Computed values

compound & case & functional & remark & result \\
\hline
SiO$_2$(101) (α-cristobalite, single SiOH: 4.9 nm⁻²) & In atom (in C2H6In; bonded to 2 C, and to 2 O of the surface) of the adsorbed product of the step O-H* + InMe3 → O-InMe2* + CH4, θ = 0.61 nm⁻² & HSE06 ΔSCF on r2SCAN+rVV10 geometries & not checked against measurements; the product may have lower forms & In 3d5/2 core-level shift vs. In bonded to 3 C in gas-phase TMIn -0.01 eV \\
pristine bixbyite-type In$_2$O$_3$(111) & surface In atom (bonded to 5 O, and to O of the adsorbate; 0.9 Å below the adsorbate-free surface's top heavy atom; one of 2 alike) beside reacted acetylacetone (enol) (split into C5H7O2 (on In) and H (on O)), θ = 0.56 nm⁻² & r2SCAN ΔSCF on r2SCAN+rVV10 geometries & other products may be lower & In 3d5/2 BE shift from the substrate signal 0.14 eV; initial-state contribution to the substrate-referenced indium 3d5/2 binding-energy shift -0.01 eV; final-state (screening) contribution to the In 3d5/2 binding energy shift from the substrate line 0.15 eV \\
am-InGaZnO$_4$ with a surface OH concentration of 6.9 per nm² & surface In atom (bonded to 5 O, and to Cl of the adsorbate; 1.2 Å below the adsorbate-free surface's top heavy atom) beside intact adsorbed TaCl5, θ = 0.86 nm⁻² & PBEsol ΔSCF on r2SCAN+rVV10 geometries & its lab check passed, but had no case like this; one small patch, and a learned potential made the glass; the surface is metastable, as it has a lower form; at best metastable, as a reacted form is lower; a bond of the surface opens & In 3d5/2 BE shift from the substrate signal 0.45 eV \\
(2×2)-O_hcp/Ru(0001) at θ_O = 0.25 & In atom (bonded to 3 C, and to 3 Ru of the surface) of intact adsorbed InMe3, θ = 0.99 nm⁻² & r2SCAN ΔSCF on r2SCAN+rVV10 geometries & not checked against measurements; at best metastable, as a reacted form is lower & core-level In 3d5/2 binding-energy shift (relative to In bonded to 3 C in gaseous InMe3, after adding the adsorbate-free surface's work function) -2.25 eV; initial-state part of the In 3d5/2 shift (relative to In bonded to 3 C in gaseous InMe3, after adding the adsorbate-free surface's work function) 0.46 eV; final-state (screening) part of the In 3d5/2 shift (relative to In bonded to 3 C in gaseous InMe3, after adding the adsorbate-free surface's work function) -2.71 eV \\
clean AlN(10$\bar{1}$0) slab & In atom (in CH3In; bonded to C, and to 2 N of the surface) of reacted InMe3 (split into CH3In (on N) and 2 × CH3 (on Al)), θ = 1.08 nm⁻² & PBEsol ΔSCF on r2SCAN+rVV10 geometries & not checked against measurements; other products may be lower & In 3d5/2 core-level shift vs. In bonded to 3 C in gas-phase TMIn -0.33 eV \\
bare Si(100), with buckled dimers (p(2×2)) & In atom (bonded to Cl, and to 2 Si of the surface) of intact adsorbed InCl3, coverage 0.85 per nm² & HSE06 ΔSCF on r2SCAN+rVV10 geometries & not checked against measurements; partly dissociated, with a bond stretched by over 18%; at best metastable, as a reacted form is lower & In 3d5/2 BE shift from In with 3 bonded Cl neighbors in InCl$_3$ vapor -3.79 eV \\
distorted form of the adsorbate-free c-TaN(100) surface & In atom (in CH3In; bonded to C, and to Ta of the surface) of reacted InMe3 (split into CH3In (on Ta) and 2 × CH3 (on Ta)), θ = 0.65 nm⁻² & PBEsol ΔSCF on r2SCAN+rVV10 geometries & not checked against measurements; the thin slab distorts; the surface is metastable, as it has a lower form; the slab is probably too thin, so it may be 0.4 eV off; other products may be lower & core-level In 3d5/2 binding-energy shift (relative to In bonded to 3 C in gaseous InMe3, after adding the adsorbate-free surface's work function) -2.01 eV \\
clean (111) surface of rhodium & In atom (in CH3In; bonded to C, and to 3 Rh of the surface) of reacted InMe3 (split into CH3In (on Rh) and 2 × CH3 (on Rh)), θ = 1.01 nm⁻² & PBEsol ΔSCF on r2SCAN+rVV10 geometries & not checked against measurements; other products may be lower & core-level In 3d5/2 binding-energy shift (relative to In bonded to 3 C in gaseous InMe3, after adding the adsorbate-free surface's work function) -1.49 eV \\
clean InP(110) slab & surface In atom (bonded to 3 P; 0.7 Å below the surface's top heavy atom; one of 6 alike) & HSE06 ΔSCF on r2SCAN+rVV10 geometries & - & In 3d5/2 BE shift from the substrate signal 0.33 eV \\